crystal & space group & theory & result \\
\hline
TiNb₁₀ & C2/m & r2SCAN & 3d-projected local density of states at the Fermi level per eV per titanium atom 1.72; 4d-projected local density of states at the Fermi level per eV per niobium atom 1.19 \\
ZrGa2 & Cmmm & r2SCAN & 4d-projected local density of states at the Fermi level per eV per zirconium atom 0.57; 4s-projected local density of states at the Fermi level per eV per gallium atom 0.023; 4p-projected local density of states at the Fermi level per eV per gallium atom 0.14 \\
Mg6Ir11B5 & Pmm2 & r2SCAN & 5d-projected local density of states at the Fermi level per eV per iridium atom 0.31; 2p-projected local density of states at the Fermi level per eV per boron atom 0.12 \\
TaFe₂Ni & P4/mmm & r2SCAN & 5d-projected local density of states at the Fermi level per eV per tantalum atom 0.27; 3d-projected local density of states at the Fermi level per eV per iron atom 0.60; 3d-projected local density of states at the Fermi level per eV per nickel atom 0.31 \\
Li₄Eu₃Bi₄ & Immm & r2SCAN+rVV10 & 5d-projected local density of states at the Fermi level per eV per europium atom 0.15; 4f-projected local density of states at the Fermi level per eV per europium atom 0.76; 6s-projected local density of states at the Fermi level per eV per bismuth atom 0.011; 6p-projected local density of states at the Fermi level per eV per bismuth atom 0.23 \\
TaNb₁₄Pt & Cmmm & r2SCAN & 5d-projected local density of states at the Fermi level per eV per tantalum atom 0.98; 4d-projected local density of states at the Fermi level per eV per niobium atom 0.93; 5d-projected local density of states at the Fermi level per eV per platinum atom 0.25 \\
Y₄PtGa₃ & Pmm2 & r2SCAN & 4d-projected local density of states at the Fermi level per eV per yttrium atom 0.95; 5d-projected local density of states at the Fermi level per eV per platinum atom 0.23; 4s-projected local density of states at the Fermi level per eV per gallium atom 0.017; 4p-projected local density of states at the Fermi level per eV per gallium atom 0.53 \\
Gd & Cmme & r2SCAN & 5d-projected local density of states at the Fermi level per eV per gadolinium atom 0.62; 4f-projected local density of states at the Fermi level per eV per gadolinium atom 0.017 \\